Calculated properties

- Rh(CF3C(O)CC(CF3)O) adspecies on (111)-oriented Rh: rev-vdW-DF2 longest C–F bond in the adsorbed species 1.37 Å
- Si(CH3)3(OC(CF3)(CHC(CF3)(O))) adsorbate on the (111) surface of copper: rev-vdW-DF2 longest C–F bond in the adsorbed species 1.37 Å